We ran rVV10 on V₂SSe₂Te (P3m1, no. 156) and found that its mean atomic volume is 21.6 A^3/atom.